First-principles data

CsBiO2 (C2/c), neutral Cu interstitial, 32-atom cell, from the pure elements by DFT-LDA (remark: doubtful: it includes the strain energy of another functional's geometry) => ΔE_f 1.51 eV
SrLa₄Pt₄(100) surface (I4/m), 14.3 Å thick film by HSE => electron work function 2.92 eV
Cd₃ZnSn₂O₈ (Pm) by HSE => theoretical largest energy gap near the Fermi level 2.234 eV, theoretical energy separation between the highest filled and lowest empty states 2.234 eV
strontium metavanadate(010) surface (C2/m), 5.4 Å thick film by MS0 => ionisation energy 6.76 eV
silicon-III, Mo at a substitutional site, substitution level 1/64 by GGA-PBEsol (remark: doubtful: the moment doesn't fit the electron count, so bands are partly filled on this k-mesh) => net magnetic moment of the simulation cell (spin only) 1.669 Bohr magnetons, maximum atom-resolved spin moment 0.760 Bohr magnetons
Mg₈SeTe₇ (Pmm2) by GGA-PBEsol => Hill-averaged shear modulus G_H 11.99 GPa, polycrystalline Young's modulus (Hill) 32.49 GPa, Poisson's ratio (Hill) 0.355, longitudinal sound velocity v_l (polycrystalline) 3.775 km s⁻¹, isotropic aggregate V_S 1.791 km s⁻¹, Debye temperature from elastic constants 188.2 K
ZrCo₂Al (Fm3̄m), Pb-on-Al substitution, substitution level 1/8 by r2SCAN+rVV10 => ΔE_sub 1.61 eV
GeCSi₆ (Cmm2) by DFT-LDA (remark: doubtful: it includes the strain energy of another functional's geometry) => excess enthalpy over a mechanical mixture of Cmme GeSi₃ and Cmme CSi₃ -80.57 meV atom⁻¹
Hf₃Zr₃CoAl₂ (P6̄2m) by mBEEF => formation energy per atom -0.32 eV per atom
TiRu₅Al₄(110) surface (P4/mmm), 4.2 Å thick film by PET-OMAD-S (machine-learned potential) => surface energy per unit area 2.45 J/m2
CaLa₅ (P4/mmm) by HSE (remark: doubtful: it includes the strain energy of another functional's geometry) => formation energy per atom 0.02 eV per atom
LaZnAl(100) surface (Pnma), 11.5 Å thick film by r²SCAN => density of states within about 0.2 eV of the Fermi energy 0.629 states/eV per atom